DFT results

- N_O in amorphous In-Ga-Zn-O (In:Ga:Zn = 2:2:1), charge -1, as a nitride ion, with N bonded to Ga at 1.92 Å, Zn at 2.01 Å, In at 2.05 Å, In at 2.13 Å: r2SCAN meta-GGA (remark: a learned potential made the glass) maximum harmonic wavenumber ν̃_max of the defect atoms, host held fixed 701 cm^-1, net Bader charge of that nitrogen atom -1.54 e
- Cl dopant at the O site of amorphous Ga-Zn-O with cation ratio Ga:Zn = 1:5, charge +1, as a chloride ion, with Cl bonded to Zn at 2.34 Å, Ga at 2.58 Å: r2SCAN meta-GGA (remark: a learned potential made the glass) maximum harmonic wavenumber ν̃_max of the defect atoms, host held fixed 250 cm^-1, net Bader charge of that chlorine atom -0.68 e
- interstitial O in amorphous Ga-Zn oxide (Ga:Zn = 5:1), charge -2, as an oxide ion, with O bonded to Ga at 1.83 Å, Ga at 1.91 Å, Ga at 1.96 Å: r2SCAN meta-GGA (remark: a learned potential made the glass) maximum harmonic wavenumber ν̃_max of the defect atoms, host held fixed 670 cm^-1, net Bader charge of that oxygen atom -1.34 e
- N on O's site in amorphous InGaZnO4, charge -1, as a nitride ion, with N bonded to Ga at 1.90 Å, In at 2.10 Å, In at 2.19 Å, In at 2.20 Å: r2SCAN meta-GGA (remark: a learned potential made the glass) maximum harmonic wavenumber ν̃_max of the defect atoms, host held fixed 724 cm^-1, net Bader charge of that nitrogen atom -1.56 e
- interstitial F in amorphous In-Zn oxide (In:Zn = 5:1), charge -1, as a fluoride ion, with F bonded to In at 2.21 Å, In at 2.32 Å, In at 2.36 Å: r2SCAN meta-GGA (remark: a learned potential made the glass) maximum harmonic wavenumber ν̃_max of the defect atoms, host held fixed 360 cm^-1, net Bader charge of that fluorine atom -0.82 e
- Cl dopant at the O site of amorphous In-Ga-O with cation ratio In:Ga = 2:1, charge +1, as a chloride ion, with Cl bonded to Ga at 2.35 Å, In at 2.57 Å, In at 2.68 Å: r2SCAN meta-GGA (remark: a learned potential made the glass) maximum harmonic wavenumber ν̃_max of the defect atoms, host held fixed 275 cm^-1, net Bader charge of that chlorine atom -0.63 e
- F_O in amorphous In-Ga-Zn-O (In:Ga:Zn = 1:1:4), charge +1, as a fluoride ion, with F bonded to Ga at 2.01 Å, Ga at 2.02 Å, Zn at 2.11 Å: r2SCAN meta-GGA (remark: a learned potential made the glass) maximum harmonic wavenumber ν̃_max of the defect atoms, host held fixed 348 cm^-1, net Bader charge of that fluorine atom -0.80 e
- amorphous gallium zinc oxide (Ga:Zn = 2:1 in atomic ratio) with interstitial fluorine, charge -1, as a fluoride ion, with F bonded to Ga at 1.98 Å, Ga at 2.04 Å: r2SCAN meta-GGA (remark: a learned potential made the glass) maximum harmonic wavenumber ν̃_max of the defect atoms, host held fixed 418 cm^-1, net Bader charge of that fluorine atom -0.81 e
- F_O in amorphous In-Ga-Zn-O (In:Ga:Zn = 10:1:1), charge +1, as a fluoride ion, with F bonded to In at 2.17 Å, In at 2.18 Å: r2SCAN meta-GGA (remark: a learned potential made the glass) maximum harmonic wavenumber ν̃_max of the defect atoms, host held fixed 378 cm^-1, net Bader charge of that fluorine atom -0.80 e
- F_i defect in amorphous In-Ga-Zn oxide, cation ratio In:Ga:Zn = 1:1:2, charge -1, as a fluoride ion, with F bonded to Zn at 2.03 Å, Zn at 2.14 Å, In at 2.20 Å: r2SCAN meta-GGA (remark: a learned potential made the glass) maximum harmonic wavenumber ν̃_max of the defect atoms, host held fixed 368 cm^-1, net Bader charge of that fluorine atom -0.80 e
- interstitial F in amorphous In-Ga-Zn oxide (In:Ga:Zn = 2:1:1), charge -1, as a fluoride ion, with F bonded to Ga at 2.05 Å, In at 2.41 Å: r2SCAN meta-GGA (remark: a learned potential made the glass) maximum harmonic wavenumber ν̃_max of the defect atoms, host held fixed 310 cm^-1, net Bader charge of that fluorine atom -0.82 e
- amorphous gallium zinc oxide (Ga:Zn = 1:2 in atomic ratio) with interstitial chlorine, charge -1, as a chloride ion, with Cl bonded to Zn at 2.23 Å, Zn at 2.55 Å, Zn at 2.76 Å, Zn at 2.85 Å: r2SCAN meta-GGA (remark: a learned potential made the glass) maximum harmonic wavenumber ν̃_max of the defect atoms, host held fixed 262 cm^-1, net Bader charge of that chlorine atom -0.65 e
- O_i defect in amorphous In-Ga-Zn oxide, cation ratio In:Ga:Zn = 5:1:3, charge -2, as an oxide ion, with O bonded to Zn at 1.93 Å, In at 2.05 Å, In at 2.08 Å: r2SCAN meta-GGA (remark: a learned potential made the glass) maximum harmonic wavenumber ν̃_max of the defect atoms, host held fixed 621 cm^-1, net Bader charge of that oxygen atom -1.28 e
- N dopant at the O site of amorphous In-Zn-O with cation ratio In:Zn = 1:2, charge -1, as a nitride ion, with N bonded to In at 2.08 Å, In at 2.10 Å, In at 2.19 Å, In at 2.20 Å: r2SCAN meta-GGA (remark: a learned potential made the glass) maximum harmonic wavenumber ν̃_max of the defect atoms, host held fixed 641 cm^-1, net Bader charge of that nitrogen atom -1.52 e
- F_i defect in amorphous In-Ga-Zn oxide, cation ratio In:Ga:Zn = 3:2:1, charge -1, as a fluoride ion, with F bonded to Ga at 2.04 Å, In at 2.21 Å: r2SCAN meta-GGA (remark: a learned potential made the glass) maximum harmonic wavenumber ν̃_max of the defect atoms, host held fixed 355 cm^-1, net Bader charge of that fluorine atom -0.80 e
- interstitial F in amorphous In-Ga-Zn oxide (In:Ga:Zn = 4:2:3), charge -1, as a fluoride ion, with F bonded to Zn at 2.01 Å, In at 2.35 Å, Zn at 2.46 Å: r2SCAN meta-GGA (remark: a learned potential made the glass) maximum harmonic wavenumber ν̃_max of the defect atoms, host held fixed 346 cm^-1, net Bader charge of that fluorine atom -0.81 e